Simulation summary

## Li$_4$BaTe$_3$ (space group P4/mmm)
r2SCAN+rVV10 results
net magnetic moment μ: 0.00 μB per atom

## Mn$_3$SiSe$_5$ (space group P2$_1$/c)
r2SCAN+rVV10 results
theoretical density: 4.73 g/cm3
energy above the lowest-energy combination of other phases: 62 meV/atom
atomisation energy per atom: 3.92 eV per atom

## VO (vanadium monoxide) (space group Pm$\bar{3}$m)
r²SCAN results
E$_{form}$: -2.20 eV per atom
experiment: VO (Fm-3m): formation enthalpy = -418 kJ/mol (298 K)

## Ti$_4$O$_7$ (tetratitanium heptoxide) (space group P1)
r2SCAN+U results
E$_{form}$: -3.24 eV per atom
experiment: Ti4O7 (β): formation enthalpy = -3404.5 kJ/mol (298 K)

## BaMn$_2$N$_2$ (space group Immm)
r²SCAN results
volume: 16.2 Å^3/atom

## BeMnAlBO6 (space group P21/c)
HSE results
HSE06 bulk modulus: 241 GPa
shear modulus calculated with the HSE06 hybrid functional: 165 GPa
Young's modulus calculated with HSE06: 403 GPa
specific Young's modulus: 96.3 GPa cm³/g

## TiW$_2$CoB$_3$ (space group Cmcm)
r²SCAN results
volume: 10.2 Å^3/atom

## W3N5 (space group Cmcm)
r²SCAN results
E$_{form}$: -0.36 eV per atom

## HfTiF$_6$ (space group Fm$\bar{3}$m)
r2SCAN+U results
E$_{form}$: -3.79 eV per atom

## CaMgO$_2$ (calcium magnesium oxide) (space group R$\bar{3}$m)
r2SCAN+rVV10 results
net magnetic moment μ: 0.00 μB per atom

## Ga$_3$AlN$_4$ (space group P6$_3$mc)
HSE results
calculated band gap: 3.81 eV
experiment: Al0.25Ga0.75N (alloy, amorphous): optical gap = 4.1 eV (film, from transmission cutoff near 300 nm, UV-visible transmission)

## Ni2WO4(O2) (space group Pc)
r2SCAN+U results
E$_{form}$: -1.54 eV per atom

## InTiO (space group P321)
r²SCAN results
net magnetic moment μ: 0.00 μB per atom

## ZnSc$_2$GeO$_6$ (space group P2$_1$/m)
r2SCAN+U results
calculated smallest valence-to-conduction band separation at the same k-point: 4.32 eV

## LuAuTe2 (space group No. 166)
r²SCAN results
net magnetic moment μ: 0.00 μB per atom

## AgMoO(PO$_4$) (space group C2/c)
r2SCAN+U results
E$_{form}$: -1.93 eV per atom

## Mg$_4$Ni$_2$SiO$_8$ (space group I4/mmm)
r2SCAN+U results
G: 116 GPa
Young modulus: 285 GPa

## PbBiFeMoO$_6$F (space group Cc), (010) facet
r2SCAN+rVV10 results
remark: perhaps lowered by a distortion
surface energy σ: 0.55 J/m²

## MgPdC (space group P4$_2$/mmc)
r²SCAN results
net magnetic moment μ: 0.00 μB per atom

## Ti$_3$Ni$_2$B$_6$ (space group Cmmm)
r²SCAN results
theoretical density: 5.41 g/cm3
energy above the lowest-energy combination of other phases: 241 meV/atom
atomisation energy per atom: 6.19 eV per atom
Fermi-level density of states: 0.25 per eV per atom

## ZrTiGe$_2$N$_5$ (space group P2/c)
r²SCAN results
volume: 11.6 Å^3/atom

## BaRuI$_6$ (space group P$\bar{1}$)
r²SCAN results
theoretical density: 4.62 g/cm3
energy above the lowest-energy combination of other phases: 25 meV/atom
atomisation energy per atom: 2.82 eV per atom

## CrNb$_5$O$_6$ (space group P4/mmm)
r²SCAN results
theoretical density: 6.98 g/cm3
atomisation energy per atom: 6.53 eV per atom
Fermi-level density of states: 0.299 per eV per atom

## Cs$_2$ScInSn$_3$ (space group Pnma)
r²SCAN results
net magnetic moment μ: 0.00 μB per atom